Simulation summary

We ran DFT-PBEsol on SrRhGe₃ (I4mm, #107) and found that its elastic tensor component C33 is 151.9 GPa, its elastic tensor component C44 is 40.62 GPa, its isotropic Poisson ratio (VRH) is 0.304, its longitudinal acoustic velocity (polycrystalline average) is 4.596 km/s, its vt (polycrystal) is 2.439 km/s and its Debye temperature from elastic wave velocities is 300.3 K. When Zr₅Ag (P4/mmm, #123) is calculated with DFT-PBEsol, the elastic tensor component C33 is 135.6 GPa, the elastic tensor component C44 is 57.39 GPa, the isotropic Poisson ratio (VRH) is 0.338, the longitudinal acoustic velocity (polycrystalline average) is 4.538 km/s, the vt (polycrystal) is 2.245 km/s and the Debye temperature from elastic wave velocities is 270.8 K. When Pt₇Cu₂ (P3̄1m, #162) is calculated with DFT (r2SCAN), the elastic tensor component C33 is 365.6 GPa, the elastic tensor component C44 is 56.15 GPa, the isotropic Poisson ratio (VRH) is 0.355, the longitudinal acoustic velocity (polycrystalline average) is 4.327 km/s, the vt (polycrystal) is 2.050 km/s and the Debye temperature from elastic wave velocities is 281.1 K. When Hf₁₀Ga₆C (P3̄1m, #162) is calculated with DFT-PBEsol, the elastic tensor component C33 is 202.8 GPa, the elastic tensor component C44 is 78.68 GPa, the isotropic Poisson ratio (VRH) is 0.259, the longitudinal acoustic velocity (polycrystalline average) is 4.433 km/s, the vt (polycrystal) is 2.528 km/s and the Debye temperature from elastic wave velocities is 319.2 K. We ran DFT-PBEsol on Sc₅Al₃ (P4/mmm, #123) and found that its elastic tensor component C33 is 97.71 GPa, its elastic tensor component C44 is 79.79 GPa, its isotropic Poisson ratio (VRH) is 0.237, its longitudinal acoustic velocity (polycrystalline average) is 6.587 km/s, its vt (polycrystal) is 3.865 km/s and its Debye temperature from elastic wave velocities is 468.6 K. When CaTa2Ru3 (P4/mmm) is calculated with DFT-PBEsol, the elastic tensor component C33 is 215.2 GPa, the elastic tensor component C44 is 68.39 GPa, the isotropic Poisson ratio (VRH) is 0.271, the longitudinal acoustic velocity (polycrystalline average) is 4.753 km/s, the vt (polycrystal) is 2.662 km/s and the Debye temperature from elastic wave velocities is 344.5 K. When CaCu₂As₂ (P4/nmm, #129) is calculated with DFT-PBEsol, the elastic tensor component C33 is 146.5 GPa, the elastic tensor component C44 is 44.21 GPa, the isotropic Poisson ratio (VRH) is 0.330, the longitudinal acoustic velocity (polycrystalline average) is 4.742 km/s, the vt (polycrystal) is 2.391 km/s and the Debye temperature from elastic wave velocities is 309.3 K. When Sr₄IrAu (P4/mmm, #123) is calculated with DFT-PBEsol, the elastic tensor component C33 is 76.42 GPa, the elastic tensor component C44 is 6.94 GPa, the isotropic Poisson ratio (VRH) is 0.327, the longitudinal acoustic velocity (polycrystalline average) is 2.944 km/s, the vt (polycrystal) is 1.492 km/s and the Debye temperature from elastic wave velocities is 155.8 K. When Mg₃Ir₂Ag (P4/mmm, #123) is calculated with DFT-PBEsol, the elastic tensor component C33 is 164.4 GPa, the elastic tensor component C44 is 74.03 GPa, the isotropic Poisson ratio (VRH) is 0.299, the longitudinal acoustic velocity (polycrystalline average) is 4.351 km/s, the vt (polycrystal) is 2.329 km/s and the Debye temperature from elastic wave velocities is 310.5 K. When TiNbGaC (P6₃mc, #186) is calculated with DFT-PBEsol, the elastic tensor component C33 is 285.3 GPa, the elastic tensor component C44 is 130.6 GPa and the isotropic Poisson ratio (VRH) is 0.231. When SrCa₂Mg₂Ga₂ (R3̄m, #166) is calculated with DFT-PBEsol, the elastic tensor component C33 is 39.57 GPa, the elastic tensor component C44 is 24.70 GPa, the isotropic Poisson ratio (VRH) is 0.199, the longitudinal acoustic velocity (polycrystalline average) is 4.479 km/s, the vt (polycrystal) is 2.747 km/s and the Debye temperature from elastic wave velocities is 299.0 K. We ran DFT-PBEsol on LaPd₇As₂ (I4/mmm, #139) and found that its elastic tensor component C33 is 200.6 GPa, its elastic tensor component C44 is 41.86 GPa, its isotropic Poisson ratio (VRH) is 0.383, its longitudinal acoustic velocity (polycrystalline average) is 4.375 km/s, its vt (polycrystal) is 1.903 km/s and its Debye temperature from elastic wave velocities is 248.5 K. We ran DFT-PBEsol on ordered Ta₀.₅Nb₀.₅N (P3̄m1, #164) and found that its elastic tensor component C33 is 824.2 GPa, its elastic tensor component C44 is 285.1 GPa and its isotropic Poisson ratio (VRH) is 0.249. When Ta₃Nb₂Au (P4/mmm, #123) is calculated with DFT-PBEsol, the elastic tensor component C33 is 280.1 GPa, the elastic tensor component C44 is 54.69 GPa, the isotropic Poisson ratio (VRH) is 0.370, the longitudinal acoustic velocity (polycrystalline average) is 4.382 km/s, the vt (polycrystal) is 1.992 km/s and the Debye temperature from elastic wave velocities is 257.6 K. When Zr₃Ir₂AuAl₃ (P6̄2m, #189) is calculated with DFT-PBEsol, the elastic tensor component C33 is 184.1 GPa, the elastic tensor component C44 is 96.58 GPa, the isotropic Poisson ratio (VRH) is 0.316, the longitudinal acoustic velocity (polycrystalline average) is 5.105 km/s, the vt (polycrystal) is 2.647 km/s and the Debye temperature from elastic wave velocities is 340.5 K. We ran DFT-PBEsol on TiV2 (P63/mmc) and found that its elastic tensor component C33 is 198.2 GPa, its elastic tensor component C44 is 4.05 GPa, its isotropic Poisson ratio (VRH) is 0.474, its longitudinal acoustic velocity (polycrystalline average) is 5.455 km/s, its vt (polycrystal) is 1.216 km/s and its Debye temperature from elastic wave velocities is 170.3 K. We ran DFT-PBEsol on Ti3Mo2 (R-3m) and found that its elastic tensor component C33 is 267.6 GPa, its elastic tensor component C44 is 59.19 GPa, its isotropic Poisson ratio (VRH) is 0.345, its longitudinal acoustic velocity (polycrystalline average) is 5.804 km/s, its vt (polycrystal) is 2.822 km/s and its Debye temperature from elastic wave velocities is 376.9 K. When Ti0.6Mo0.4 (alloy, bcc (β), Im-3m) is measured, the Debye temperature is 365 K (calorimetric, low-temperature specific heat). When Ti₄IrCu (P4/mmm, #123) is calculated with DFT-PBEsol, the elastic tensor component C33 is 193.1 GPa, the elastic tensor component C44 is 101.7 GPa, the isotropic Poisson ratio (VRH) is 0.293, the longitudinal acoustic velocity (polycrystalline average) is 5.647 km/s, the vt (polycrystal) is 3.054 km/s and the Debye temperature from elastic wave velocities is 411.6 K. When CsRu₂As₂ (I4/mmm, #139) is calculated with DFT (r2SCAN), the elastic tensor component C33 is 52.43 GPa, the elastic tensor component C44 is 22.92 GPa, the isotropic Poisson ratio (VRH) is 0.251, the longitudinal acoustic velocity (polycrystalline average) is 3.422 km/s, the vt (polycrystal) is 1.974 km/s and the Debye temperature from elastic wave velocities is 224.9 K. When Ca₆Pd₂Ge (P6̄2m, #189) is calculated with DFT-PBEsol, the elastic tensor component C33 is 60.17 GPa, the elastic tensor component C44 is 24.99 GPa, the isotropic Poisson ratio (VRH) is 0.327, the longitudinal acoustic velocity (polycrystalline average) is 4.122 km/s, the vt (polycrystal) is 2.092 km/s and the Debye temperature from elastic wave velocities is 233.6 K. When Sc4C2SbTe (P-6m2) is calculated with DFT-PBEsol, the elastic tensor component C33 is 192.4 GPa, the elastic tensor component C44 is 66.96 GPa, the isotropic Poisson ratio (VRH) is 0.247, the longitudinal acoustic velocity (polycrystalline average) is 6.013 km/s, the vt (polycrystal) is 3.483 km/s and the Debye temperature from elastic wave velocities is 443.0 K. We ran DFT (r2SCAN) on CaTlInPbBr₆ (R3, #146) and found that its elastic tensor component C33 is 19.91 GPa, its elastic tensor component C44 is 8.08 GPa, its CaIn₂PbBr₆–CaTl₂PbBr₆ mixing energy (R3 endmembers as reference) is -0.023 meV per atom, its isotropic Poisson ratio (VRH) is 0.374, its longitudinal acoustic velocity (polycrystalline average) is 2.433 km/s and its vt (polycrystal) is 1.090 km/s. We ran DFT-PBEsol on La₃P₂S (P3̄m1, #164) and found that its elastic tensor component C33 is 118.8 GPa, its elastic tensor component C44 is 65.61 GPa, its isotropic Poisson ratio (VRH) is 0.260, its longitudinal acoustic velocity (polycrystalline average) is 5.143 km/s, its vt (polycrystal) is 2.930 km/s and its Debye temperature from elastic wave velocities is 327.2 K. We ran hybrid DFT (HSE06) on Pt₅Sn₂ (P4/mmm, #123) and found that its elastic tensor component C33 is 252.8 GPa, its elastic tensor component C44 is 87.35 GPa and its isotropic Poisson ratio (VRH) is 0.341. We ran DFT-PBEsol on V₃Mo₄ (I4/mmm, #139) and found that its elastic tensor component C33 is 433.7 GPa, its elastic tensor component C44 is 63.48 GPa, its isotropic Poisson ratio (VRH) is 0.340, its longitudinal acoustic velocity (polycrystalline average) is 6.403 km/s, its vt (polycrystal) is 3.153 km/s and its Debye temperature from elastic wave velocities is 435.3 K. We ran DFT-PBEsol on Ti₃TaRu₂ (P4/mmm, #123) and found that its elastic tensor component C33 is 296.1 GPa, its elastic tensor component C44 is 92.55 GPa, its isotropic Poisson ratio (VRH) is 0.297, its longitudinal acoustic velocity (polycrystalline average) is 5.811 km/s, its vt (polycrystal) is 3.123 km/s and its Debye temperature from elastic wave velocities is 420.5 K. We ran DFT-PBEsol on Zr₂PtNi₂ (P4/mbm, #127) and found that its elastic tensor component C33 is 211.6 GPa, its elastic tensor component C44 is 78.78 GPa, its isotropic Poisson ratio (VRH) is 0.340, its longitudinal acoustic velocity (polycrystalline average) is 5.034 km/s, its vt (polycrystal) is 2.477 km/s and its Debye temperature from elastic wave velocities is 332.7 K. We ran hybrid DFT (HSE06) on Hf₂Al (P6₃/mmc, #194) and found that its elastic tensor component C33 is 225.9 GPa, its elastic tensor component C44 is 75.66 GPa, its frequency of the highest optical mode at Γ in the computed cell is 305.9 cm⁻¹, its isotropic Poisson ratio (VRH) is 0.259, its longitudinal acoustic velocity (polycrystalline average) is 4.415 km/s and its vt (polycrystal) is 2.519 km/s. When CaY₂AlO (P4/mmm, #123) is calculated with DFT (r2SCAN), the elastic tensor component C33 is 139.7 GPa, the elastic tensor component C44 is 59.33 GPa, the isotropic Poisson ratio (VRH) is 0.205, the longitudinal acoustic velocity (polycrystalline average) is 6.170 km/s, the vt (polycrystal) is 3.760 km/s and the Debye temperature from elastic wave velocities is 446.3 K. When Ta2NbWC2 (P3m1) is calculated with DFT-PBEsol, the elastic tensor component C33 is 509.6 GPa, the elastic tensor component C44 is 131.8 GPa, the isotropic Poisson ratio (VRH) is 0.272, the longitudinal acoustic velocity (polycrystalline average) is 5.868 km/s, the vt (polycrystal) is 3.282 km/s and the Debye temperature from elastic wave velocities is 459.0 K. When SrRuP (P4/nmm) is calculated with DFT-PBEsol, the elastic tensor component C33 is 36.34 GPa, the elastic tensor component C44 is 17.38 GPa, the isotropic Poisson ratio (VRH) is 0.200, the longitudinal acoustic velocity (polycrystalline average) is 4.129 km/s, the vt (polycrystal) is 2.529 km/s and the Debye temperature from elastic wave velocities is 290.6 K. We ran DFT-PBEsol on In₃Cu₂Co₂Sb₃ (P3m1, #156) and found that its elastic tensor component C33 is 122.8 GPa, its elastic tensor component C44 is 49.14 GPa, its isotropic Poisson ratio (VRH) is 0.326, its longitudinal acoustic velocity (polycrystalline average) is 4.103 km/s, its vt (polycrystal) is 2.087 km/s and its Debye temperature from elastic wave velocities is 261.3 K.